{"formula": "Σ3 (22-1)/(001)[1-10] asymmetric tilt grain boundary in rock-salt TiC", "xc": "r²SCAN", "shortest C-C distance [Å]": 1.39, "shortest C-Ti distance [Å]": 2.02, "shortest Ti-Ti distance [Å]": 2.89}
{"formula": "(10-11) twin boundary in WC-type WC", "xc": "r²SCAN", "shortest C-C distance [Å]": 2.68, "shortest C-W distance [Å]": 1.99, "shortest W-W distance [Å]": 2.82}
{"formula": "Σ15 (5-12)[11-2] symmetric tilt grain boundary in diamond-cubic C", "xc": "r²SCAN", "remark": "a lower structure may exist", "shortest C-C distance [Å]": 1.43}
{"formula": "Σ3 (11-1)/(-1-15)[1-10] asymmetric tilt grain boundary in rock-salt TaC", "xc": "r²SCAN", "shortest C-C distance [Å]": 1.52, "shortest C-Ta distance [Å]": 2.01, "shortest Ta-Ta distance [Å]": 2.90}
{"formula": "gaseous nPr⁺", "case": "singlet, rearranged, cation of: propyl radical", "xc": "ωB97X-D3(BJ)", "shortest C-C distance [Å]": 1.437, "shortest C-H distance [Å]": 1.089}
{"formula": "orthorhombic V₂C", "xc": "rev-vdW-DF2", "shortest C-C distance [Å]": 2.893, "shortest C-V distance [Å]": 2.004, "shortest V-V distance [Å]": 2.693}